cobalt germanide (Co$_3$Ge) [Cmcm, orthorhombic] ((001)-layered antiferromagnetic order) was studied in PBEsol, where its net magnetic moment equals 0.00 μB/atom.
Within PBEsol, BaReF6 [R-3] is found to have a net magnetic moment of 0.38 μB/atom.